Simulation summary

Compound  Symmetry  Method  Result
BaBrCl  F-43m  r2SCAN+rVV10, for one domain at 0 K  size of the longitudinal piezoelectric coefficient d along c 0.0 pC/N
Ba5 O6  I4mm, No. 107  r2SCAN, for one domain at 0 K  size of the longitudinal piezoelectric coefficient d along c 36.8 pC/N
ferroelectric LiNbO3  R3c  r2SCAN, for one domain at 0 K  size of the longitudinal piezoelectric coefficient d along c 7.3 pC/N
Ca3 N1 P1  R-3c, No. 167  a symmetry test for piezoelectricity  size of the longitudinal piezoelectric coefficient d along c 0.0 pC/N; largest coupling of a longitudinal thickness vibration 0.0 %; largest longitudinal piezoelectric strain coefficient 0.0 pC/N; largest longitudinal piezoelectric stress coefficient 0.00 C/m²; largest transverse coefficient e31,f of a clamped film 0.00 C/m²; largest longitudinal piezoelectric voltage coefficient 0 mV m/N
NaBiCr2O8  I-4m2  r2SCAN, for one domain at 0 K  size of the longitudinal piezoelectric coefficient d along c 0.0 pC/N
Al1 N3 Si1 Sr1  Cc, No. 9  r2SCAN, for one domain at 0 K  size of the longitudinal piezoelectric coefficient d along c 0.2 pC/N
potassium iodate (KIO3)  R3c, No. 161  r2SCAN, for one domain at 0 K  size of the longitudinal piezoelectric coefficient d along c 73.3 pC/N
O4 Sn1 Ti1  Cmm2, No. 35  r2SCAN, for one domain at 0 K  size of the longitudinal piezoelectric coefficient d along c 13.4 pC/N
strontium zinc oxysulfide (SrZnOS)  P6_3mc, No. 186  r2SCAN, for one domain at 0 K  size of the longitudinal piezoelectric coefficient d along c 8.2 pC/N
Ca2 Nb1 O6 Sc1  R3, No. 146  r2SCAN, for one domain at 0 K  size of the longitudinal piezoelectric coefficient d along c 18.0 pC/N
Al3 Ga3 O12 Sr4 Te1  P-43n, No. 218  r2SCAN, for one domain at 0 K  size of the longitudinal piezoelectric coefficient d along c 0.0 pC/N
Li2 S4 Sn1 Sr1  I-42m, No. 121  r2SCAN, for one domain at 0 K  size of the longitudinal piezoelectric coefficient d along c 0.0 pC/N